We ran RPBE//rev-vdW-DF2 on the reaction SiCl3* → SiCl2* + Cl* on Ru(0001) (remark: not checked against measurements) and found that its reaction energy E<sub>rxn</sub>, non-interacting separate adsorbates is -0.76 eV.